We ran HSE06 on r²SCAN+rVV10 geometries on Sc-substituted wurtzite AlN (33.3% of all cation sites) with neighboring c-plane cation layers filled one by one (fully relaxed Al32Sc16N48 supercell) (remark: this method missed its lab check) and found that its calculated band-gap energy (counting any defect levels) is 4.39 eV.
We ran HSE06 on r²SCAN+rVV10 geometries on the 90° H-T (head-to-tail) DW with wall plane (101) in HfO2 (Pca2_1, No. 29) (a twin that exchanges a and c, by the operation (c,b,a)) (remark: not checked against measurements) and found that its calculated band-gap energy (of a single domain, on the supercell's k-mesh) is 6.07 eV, its calculated band-gap energy (with the walls, on the supercell's k-mesh) is 5.95 eV, its VBM shift relative to a single domain is 0.03 eV, its conduction band edge relative to a single domain's is -0.09 eV and its size of the potential step across the wall is 0.19 eV.
When rs-MgO (16-f.u. supercell, 2 Mg replaced with Be) ((111) thin film with -2% in-plane biaxial strain, single quasirandom configuration, P1 space group) is calculated with DD-PBE0 on r²SCAN+rVV10 geometries (remark: not checked against measurements), the calculated band-gap energy is 8.17 eV.
We ran HSE06 on r²SCAN+rVV10 geometries on Pca21-phase HfO2 doped with 6.25% Al and 3.12% Ti (cation-site basis) and containing 1.56% compensating O vacancies (O-site basis) (mechanically free, single SQS configuration Hf29Al2TiO63, uniform polarization flip, spacer layers turn polar and polar layers turn into spacers) and found that its calculated band-gap energy (at the transition state) is 5.12 eV.